Crystal, System, Functional, Remark, log10(R_Cu(111)/R_SiO₂) for uptake at 150 °C
pristine Cu(111) compared to a-SiO₂ with a surface OH density of 4.1 per nm², "initial uptake of HfI4 after the inhibitor acetic acid (100 Pa; a layer with a one-molecule gap in each cell wherever it stays), precursor gas at 10 Pa", transition-state theory on optB88-vdW//r2SCAN+rVV10 (no better than guessing on published processes), "r2SCAN+rVV10 missed its lab check on sticking probabilities; first steps on ideal surfaces, not a film's selectivity; one patch of a glass that a learned potential made; the reference surface relaxed to a lower form; the slab has a lower form; this approach missed its lab check on selectivity; uptake on Cu(111) is rough; uptake on SiO2 may be too high", -5.4